DFT results

According to r2SCAN, O-covered NiAl(110) (CsCl structure type), 7.5 O atoms nm⁻², random deposition followed by annealing (sample-averaged (N = 2), 93 Å² surface area per cell) has an average interfacial Al-O bond length (added atoms to substrate) of 1.77 Å and an average interfacial Ni-O bond length (added atoms to substrate) of 2.02 Å.
According to r2SCAN, fcc Al(100) with 15.7 O atoms per nm², deposited at random and annealed (mean of 2 samples, 128 Å² surface cell) has an average interfacial Al-O bond length (added atoms to substrate) of 1.84 Å.